Q: What does r2SCAN with semicore states give for an In atom (bonded to 5 O at 2.08 to 2.19 Å) in non-crystalline In-Ga oxide of metal composition In:Ga = 1:1 (defect-free, melt-quenched sample 1) (remark: such values missed their lab check, which had only other elements; a learned potential made the glass)?
A: The C_Q(¹¹⁵In) is 263 MHz.

Task: estimate the ωB97X-D3(BJ) result for gaseous AlMe2(NEtMe) (name: (ethylmethylamido)dimethylaluminium).
Answer: zero-point vibrational energy (ZPVE) 4.980 eV

Q: What does r²SCAN give for Ga_{C} in cubic diamond (carbon) (most favourable atomic arrangement for each defect charge) (remark: one charge would lose its carrier to a band)?
A: The ε(+/0) − E_v is -0.20 eV, the pressure coefficient of the (+1/0) transition level relative to the valence band maximum is 0 meV/GPa and the pressure dependence of the (+1/0) level depth below E_C, d(E_C − E_T)/dP is 5 meV/GPa.

Task: estimate the r2SCAN+rVV10 result for ferroelectric t-PbZr₀.₅Ti₀.₅O₃(001) (P4mm) between (001)-oriented copper plates with no voltage across them (17 cation planes thick, ending in PbO, ordered alloy, fcc Cu strained to fit the film, single domain) (remark: not checked against measurements; an interface reacted).
Answer: out-of-plane polarization at the film center normalized to the bulk value 100 %

Q: What does r2SCAN+rVV10 give for the reaction H* + H* → H2(g) (recombinative desorption) at neighbouring atoms of two dimers in one row (Ge-H and Ge-H) on otherwise bare Ge(001)-(2×1) (2.56 nm² supercell) (remark: this method missed its lab check on barriers)?
A: The barrier height is 1.53 eV and the reverse activation energy from the adsorbed products is 0.58 eV.

Task: estimate the rev-vdW-DF2//r2SCAN+rVV10 result for the reaction Hf(OtBu)4 → C16H35HfO4* + H* (by C-H scission; Hf(OtBu)4 = tetrakis(tert-butoxo)hafnium) at a full inhibitor layer of acetylacetone (enol) (bound by Hacac → C5H7O2* + ½ H2; 2.7 per nm²) on bare W(110) (1.48 nm² cell) (remark: not checked against measurements).
Answer: transition-state energy referenced to the reactants at infinite separation 2.11 eV, surface reaction barrier starting from the adsorbed state 2.83 eV, E_TS(inhibited) − E_TS(uninhibited), each at its best site 4.34 eV and final-state energy with products adsorbed, relative to reactants at infinite separation 1.91 eV

Q: What does rev-vdW-DF2 give for CH₃C(C)NCHCHN* → CH₃CC* + NCHCHN* on Al/Ni-terminated NiAl(110) (remark: this method missed its lab check)?
A: The intrinsic activation energy of the surface step, from the adsorbed reactant is 1.06 eV.

Q: What does r2SCAN + spin-orbit coupling give for B33 PtHf (Cmcm) (relaxed using the r2SCAN functional, a the shortest axis and b the longest) (remark: the lattice has imaginary phonons at 295 K in one or more functionals)?
A: The ρ₀λ product along a (constant mean free path approximation) is 12.8 ×10⁻¹⁶ Ω m², the ρ₀λ product along b (constant mean free path approximation) is 23.6 ×10⁻¹⁶ Ω m², the ρλ along the c axis at constant λ is 21.0 ×10⁻¹⁶ Ω m² and the ratio λ/⟨σ⟩ of mean free path to direction-averaged conductivity (constant λ) is 17.8 ×10⁻¹⁶ Ω m².

Q: What does r²SCAN give for H_i in a-In-Ga-Zn-O (In:Ga:Zn = 3:2:1) (charge +1, as a hydroxyl whose O is bonded to In at 2.26 Å, In at 2.28 Å, In at 2.39 Å, In at 2.54 Å, with the next O 1.98 Å from H) (remark: a learned potential made the glass; this method's wavenumbers just missed their lab check)?
A: The harmonic O-H stretching frequency is 3461 1/cm, the interatomic distance of the O–H bond is 0.981 angstrom and the Bader charge on H is 0.60 e.

Q: What does LC-ωPBE-D3(BJ)/SMD//B3LYP-D4 give for H₃O⁺-assisted hydrolytic Si–C bond rupture in aqueous medium (Si(OH)₃-CH₂SiH₃ cluster for SiC or SiCO) (no further explicit waters, etchant at 1 mol/L, direct path with no adduct) (remark: this method missed its lab check; with so few waters the separated reactants lie too high, so the etchant seems too reactive)?
A: The activation free energy at 25 °C (largest rise from the reactants or any earlier minimum) is 122.2 kJ mol⁻¹ and the log10(k_Eyring/s⁻¹) per bond at 25 °C with 1 mol/L etchant is -8.6.

Q: What does HSE06 give for Re_{Si} in diamond cubic elemental silicon (Fd-3m) (remark: spin-orbit coupling matters here, and is left out; less sure for a partly filled d or f shell)?
A: The ε(0/-) − E_v is 0.45 eV and the E_c − ε(0/-) is 0.69 eV.
Measurements on Si (Fd-3m) find a defect level below the conduction band of 0.07 eV (single crystal, for Re, acceptor, DLTS).

Task: estimate the ωB97M-V//r2SCAN+rVV10 result for the reaction O-H* + Ru(EtCp)2 → O-Ru(EtCp)* + EtCpH (Ru(EtCp)2 = bis(ethylcyclopentadienyl)ruthenium) at a full inhibitor layer of ethanol (bound by EtOH + OH* → C2H5O* + H2O; 5.9 per nm²) on amorphous HfO₂ film surface with an areal OH density of 6.7/nm² (surface cell area 1.19 nm²) (remark: not checked against measurements; from a constrained structure, not a true saddle; one patch of a glass that a learned potential made).
Answer: transition-state energy referenced to the reactants at infinite separation 6.13 eV, surface reaction barrier starting from the adsorbed state 7.05 eV and E_TS(inhibited) − E_TS(uninhibited), each at its best site 5.22 eV

Task: estimate the r2SCAN+rVV10 with PBEsol's Born charges and ε∞ result for anatase TiO2 with 2 Sn for Ti in 8 formula units (one quasi-random cell, stress-free, space group C2/m, the ideal anatase cell's axes a ≤ b, single domain at 0 K and fixed strain) (remark: this method missed its lab check).
Answer: mean static relative permittivity 38.9, a-axis static dielectric constant 53.9, static dielectric constant along b 42.5 and zero-frequency relative permittivity for E ∥ c 20.2

Task: estimate the detailed balance with unit sticking on optB88-vdW//rev-vdW-DF2 result for CpH adsorbed on N-terminated ε-TaN(10-11) (remark: the same calculation in rev-vdW-DF2 missed its lab check on binding energies).
Answer: base-10 logarithm of the desorption rate constant in s⁻¹ at 200 °C -9.3, base-10 logarithm of the desorption rate constant in s⁻¹ at 300 °C -4.4 and base-10 logarithm of the desorption rate constant in s⁻¹ at 400 °C -1.1

Task: estimate the RPBE on r2SCAN geometries result for Mo_Zr in a-Ru₅₀Zr₅₀ (average over sites) (remark: the same calculation in r2SCAN missed its lab check; a learned potential made the glass; only 1 site gave a value; sites were chosen for an easy hop of the host's atom).
Answer: relative activation energy for vacancy hopping vs Zr (barrier difference less binding) 0.43 eV

Task: estimate the HSE06 on r2SCAN geometries result for an In atom (bonded to 5 O at 2.08 to 2.19 Å) (the lower in coupling of 2 such) in amorphous In-Ga-Zn-O (In:Ga:Zn = 2:1:1) (defect-free, melt-quenched sample 1) (remark: such values missed their lab check, which had only other elements; a learned potential made the glass).
Answer: C_Q(¹¹⁵In) -219 MHz

Q: What does B2GP-PLYP-D3(BJ)//ωB97X-D3(BJ) give for the gas-phase dissociative ionization e⁻ + ZnMe(nPr) → ZnMe⁺ + nPr + 2 e⁻ (remark: not checked against measurements)?
A: The thermochemical threshold E_th(0 K) is 10.09 eV.

Q: What does LAK on r2SCAN geometries give for an In atom (bonded to 6 O; 3.78 Å from the defect) at interstitial H (charge -1; as H on metal; nearest metals Zn at 1.7 Å, In at 2.0 Å, Ga at 2.5 Å, Zn at 3.0 Å and In at 3.1 Å) in amorphous In-Ga-Zn-O (In:Ga:Zn = 4:2:3) (remark: such values missed their lab check, which had only other elements; a learned potential made the glass; usually not the lowest form at this charge; includes a lasting rearrangement of the glass)?
A: The C_Q(¹¹⁵In) is 166 MHz.

Task: estimate the PBEsol + dilute-defect thermodynamics result for Cu_{Al} in Al₃Cu₂ (P-3m1) (aluminum site, Wyckoff 1a) (remark: not checked against measurements).
Answer: effective energy of formation of the defect at low temperature, stoichiometric crystal 0.25 eV

Task: estimate the r2SCAN+rVV10//rev-vdW-DF2 result for the rhodium complex Rh(cyclo-C(CHCH₃)CHCHCHCH)(CO)₂ adsorbed on the (111) face of Rh (remark: the same calculation in rev-vdW-DF2 missed its lab check; a ligand is bound by another atom than usual; some starts fell apart, so it may be short-lived; the slab's lower magnetic state isn't used).
Answer: formation energy w.r.t. Rh(s) + CH₄(g) + H₂O(g) + H₂(g) 8.35 eV

Task: estimate the r2SCAN+rVV10//rev-vdW-DF2 result for the elementary step CH₃CH(CH₃)NH₂* + * → CH₃CH(CH₃)NH* + H* on θ-CuAl₂(001) with Al termination (remark: the same calculation in rev-vdW-DF2 missed its lab check).
Answer: intrinsic activation energy of the surface step, from the adsorbed reactant 0.92 eV and E_TS relative to the gas-phase reactant -0.34 eV

Q: What does DD-r2SCAN give for v_{N}–v_{Al} in wurtzite aluminium nitride (most favourable atomic arrangement for each defect charge) (remark: not checked against measurements)?
A: The Ω_rel at q = 0 is 8.0 Å3, the formation energy sensitivity to equibiaxial tensile strain in the (001) plane for the defect with charge 0, ∂E_form/∂ε is -228 meV/%, the strain derivative of the defect formation energy for uniaxial stress along [100] (tensile strain positive), charge state 0, minimum over defect orientations is -100 meV/% and the strain derivative of the defect formation energy for uniaxial stress along [100] (tensile strain positive), charge state 0, maximum over defect orientations is -72 meV/%.

Task: estimate the r2SCAN+rVV10//rev-vdW-DF2 result for the reaction 2 Ni(dmap)2(g) + 2 SiCl4(g) → Ni2Si(s) + 2 CH3N(CH3)CH2C(CH3)O(g) + 2 CH3NCH2(g) + SiCl2(g) + 3 C2H2(g) + 6 HCl(g) + 2 H2O(g) (dmap: 1-dimethylamino-2-propoxide) (remark: this method missed its lab check, putting depositions too far uphill).
Answer: electronic contribution to the reaction energy 17.23 eV, Gibbs free energy change at 200 °C for gaseous reactants and products each at 1 bar 5.88 eV, Gibbs free energy change at 300 °C for gaseous reactants and products each at 1 bar 3.81 eV and Gibbs free energy change at 400 °C for gaseous reactants and products each at 1 bar 1.74 eV

Task: estimate the r²SCAN result for an In atom (bonded to 5 O; 3.24 Å from the defect) at interstitial H (charge +1; as a hydroxyl; nearest metals Ga at 2.5 Å, In at 2.7 Å, Zn at 3.0 Å, In at 3.2 Å and Ga at 3.6 Å) in amorphous InGaZnO₄ quenched at 270 K/ps (remark: not checked against measurements; a learned potential made the glass; without the cell's charged background, about 0.2 eV higher per unit of positive charge; with the core hole its sign may differ).
Answer: ΔE_B(In 1s, initial state) with respect to the pristine-film In average -0.03 eV and ΔE_B(In 1s, initial state) with respect to the same site in the defect-free cell -0.03 eV

Task: estimate the DD-PBE0 result for N on O's site in amorphous Ga2O3 (at an O site originally bonded to Ga at 1.90 Å, Ga at 1.90 Å, Ga at 1.98 Å) (remark: a learned potential made the glass; not checked against measurements, and a related check on crystals missed; a single hole may be bound too weakly; one site in one model).
Answer: E_c − ε(+/0) 2.84 eV, E_c − ε(0/-) 2.09 eV, ε(+/0) − E_v 2.13 eV and ε(0/-) − E_v 2.88 eV

Q: What does r2SCAN-D4//ωB97X-D3(BJ) give for the gas-phase dissociation SiCl2(OSiMe3) → SiCl2 + OSiMe3 (remark: not checked against measurements)?
A: The dissociation energy at 0 K is 3.98 eV.

Q: What does r2SCAN+rVV10 give for wurtzite Al₀.₇₅Sc₀.₂₅N alloyed with Y at 8.33% of the cation sites ((0001) film, +3% epitaxial strain, one Al₃₂Sc₁₂Y₄N₄₈ SQS supercell)?
A: The mean basal-plane Born effective charge of Al (⊥ c) is 2.64 e, the mean BEC of Al along c is 2.82 e, the mean basal-plane Born effective charge of Y (⊥ c) is 3.16 e, the mean BEC of Y along c is 3.46 e, the mean basal-plane Born effective charge of Sc (⊥ c) is 2.97 e and the mean BEC of Sc along c is 3.41 e.

Q: What does r²SCAN give for the Σ21 (111) twist grain boundary in fcc Al (remark: this method missed its lab check)?
A: The grain boundary energy is 0.324 J/m2 and the V_exc per unit area is 0.17 angstrom.

Task: estimate the ωB97M-V/SMD//B3LYP-D4 result for the aqueous cleavage of the Ga-N bond of Ga(OH)2(H2O)-NHGa(OH)2(H2O) (a cluster model of GaN) by F⁻ (3 further explicit waters, etchant at 1 mol/L, a path on which the metal first binds the new group) (remark: this method missed its lab check; the change with temperature is unreliable; the metal has fewer neighbors than in many solids, so may react far more easily than its film; the metal may hold too few waters; ωB97M-V's barriers on metals are below measured ones; forms with a further bridge, which can be much lower, were left out).
Answer: activation free energy at 80 °C (largest rise from the reactants or any earlier minimum) 53.3 kJ mol⁻¹ and log10(k_Eyring/s⁻¹) per bond at 80 °C with 1 mol/L etchant 5.0

Q: What does PBE0-D3(BJ) give for the gas-phase reaction SnH3(SiMe3) → SnH2 + SiHMe3 (remark: not checked against measurements)?
A: The ΔH‡_298K for a single step is 119.5 kJ mol⁻¹ and the ΔS‡ (298 K, 1 bar), one step is -3 J/(mol K).

Task: estimate the r²SCAN result for Y on Zr's site in monoclinic ZrO2 (P21/c) (charge -1) (remark: such values missed their lab check).
Answer: initial-state ΔBE(O 1s) w.r.t. perfect crystal (one atom at r = 2.2 Å from defect center, 3rd highest value of 3 site types at this r) -0.54 eV, initial-state ΔE_B(O 1s) w.r.t. perfect crystal (one atom at r = 2.2 Å from defect center, 2nd highest value of 3 site types at this r) -0.45 eV, initial-state ΔE_B(O 1s), defective minus perfect crystal, for a single atom 2.2 Å from the defect centre (highest signed value of 3 site types there) -0.37 eV, initial-state ΔE_B(O 1s) w.r.t. perfect crystal (avg. of 2 atoms at r = 2.3 Å from defect center, lower-valued of 2 site types at this r) -0.41 eV, initial-state chemical shift of the oxygen 1s binding energy, referenced to the perfect lattice, for the atom with the higher value of 2 distinct kinds lying 2.3 Å from the centre of the defect -0.27 eV and O 1s initial-state CLS (binding-energy scale, perfect-crystal reference) of one atom at a distance of 2.4 Å from the defect centre -0.38 eV

Task: estimate the PBEsol + transition-state theory with r2SCAN vibrations result for AlCu (C2/m) (Al excess of 0.2 at.%, monoclinic cell setting with β = 125°) (remark: the same calculation in r2SCAN missed its lab check on diffusion in compounds; leaves out a mechanism that could be faster; a lower path may exist).
Answer: diffusion activation energy Q of Al along [100] for net transport, not tracer diffusion, at 300 °C 1.66 eV, log₁₀ of the a-axis Al diffusivity for net mass transport (not the tracer diffusivity) in cm²/s at 100 °C -24.1, log₁₀ of the a-axis Al diffusivity for net mass transport (not the tracer diffusivity) in cm²/s at 300 °C -17.2 and log₁₀ of the a-axis Al diffusivity for net mass transport (not the tracer diffusivity) in cm²/s at 400 °C -14.9